DFT results

[detailed balance with unit sticking on r2SCAN+rVV10//rev-vdW-DF2] cyclo[C(CCH2)CHCHCHCH] adsorbate on the Ni-terminated δ-Ni2Si(100) facet (axes b < a < c) (remark: the same calculation in rev-vdW-DF2 missed its lab check on binding energies): log10 of the desorption rate constant in s⁻¹ at 200 °C = -15.9, log10 of the desorption rate constant in s⁻¹ at 300 °C = -9.8, log10 of the desorption rate constant in s⁻¹ at 400 °C = -5.6
[r2SCAN+rVV10//rev-vdW-DF2] surface reaction CH2CCH* + O* ⟶ CHCCH* + OH* on the Ru(10-11) slab (remark: not checked against measurements): ΔE_rxn (species adsorbed separately) = 0.11 eV